DFT results

Calculations on Cu-for-Si substitution at the CSL interface of B20 CoSi(001) and TiN(111) (Ti-terminated) (area per solute 1.15 nm², supercell with 6:15 surface cells, rotation angle 0°, in-plane strains in TiN of 1.5% and -2.4%) with r2SCAN meta-GGA (remark: this method missed its lab check; an idealized interface, with no sites tried inside the TiN; r2SCAN probably overstates its magnetism; the host has moments that may be an artifact; the interface was relaxed in a higher electronic state; the conductor would break within itself first) yield a Rice-Wang change in work of separation per solute atom, solute on the TiN fracture surface (negative if embrittling) of 1.56 eV and a ΔW$_{sep}$ (solute on the TiN fracture surface) of 0.22 J/m².